Calculated properties

orthorhombic Y₂RhNi₃Ga₄ (space group C222, no. 21), substitutional mercury on the gallium site (site 1 of 3), 1-in-12 replacement | PBEsol | near-Fermi-level density of states (DOS, window half-width ≈ 0.4 eV) 0.603 states/eV per atom
orthorhombic ZrPdIn₂ (space group Cmcm, no. 63) | r2SCAN | lattice parameter a 4.433 Å | b lattice parameter 10.48 Å | lattice constant c 6.987 Å | ρ_calc 8.746 g/cm^3 | average nearest-neighbor distance 2.731 Å | minimum atomic pair distance r_min 2.685 Å